Calculated properties

compound, space group, method, remark, energy of mixing from CaHOF and ZnHOF in the R3m structure [meV/atom]
Ca₂ZnH₃O₃F₃, "Cm, No. 8", SevenNet-0+D3(BJ) (machine-learned potential), doubtful: the cell and its end members may not have kept one structure, -0.774